Simulation summary

amorphous InGaZnO4 (cooled at 3 K/ps), O atom (bonded to 1 In and 3 Ga; 3.70 Å from the defect) at an O vacancy (charge +2; the missing O was bonded to 3 In and 1 Zn; nearest metals In at 2.2 Å, In at 2.3 Å, In at 2.6 Å, Zn at 2.7 Å and Ga at 3.1 Å) by r2SCAN meta-GGA (remark: such values missed their lab check; a learned potential made the glass) -> electric quadrupole coupling constant C_Q of the O-17 nucleus -2.76 MHz, asymmetry parameter η of the electric field gradient tensor 0.15
amorphous indium gallium zinc oxide with an atomic ratio of In:Ga:Zn = 10:1:1, O atom (bonded to 4 In at 2.15 to 2.33 Å), pristine structure from quench run 4 by HSE06 on r2SCAN geometries (remark: such values missed their lab check; a learned potential made the glass) -> electric quadrupole coupling constant C_Q of the O-17 nucleus -2.26 MHz